| compound | space group | method | theoretical direct band gap [eV] | theoretical fundamental gap including spin–orbit effects [eV] | density [g/cm³] | E_hull (compound itself excluded from the hull) [meV atom⁻¹] |
|---|---|---|---|---|---|---|
| CuIn2PSe2 | Cc, #9 | HSE06 | 0.79 | 0.77 | 5.29 | 11 |